At the r2SCAN+U level, CuPO4 (#15) shows a net spin moment of 0.0 μB/atom.

At the DFT-r2SCAN level, the Pa-Sc-Fe compound PaSc2Fe (#62) (remark: the magnetic order is undecided) shows a net spin moment of 0.2 μB/atom.

According to DFT-r2SCAN, LaNi2Ge2 (lanthanum nickel germanide) (#15) has a net spin moment of 0.0 μB/atom.

According to r2SCAN+U, delafossite copper(I) chromite has a net spin moment of 0.0 μB/atom.

According to r2SCAN+rVV10, Sc2Se3O10 (#14) has a net spin moment of 0.0 μB/atom.

At the DFT-r2SCAN level, Ca2AuZn2P3 (calcium gold zinc phosphide) (#194) shows a net spin moment of 0.0 μB/atom.

At the r2SCANh level, Mg3ZnSe4 (magnesium zinc selenide) (#31) shows a net spin moment of 0.0 μB/atom.

At the r2SCAN+rVV10 level, In3AsSe2S (Pmn21) shows a net spin moment of 0.0 μB/atom.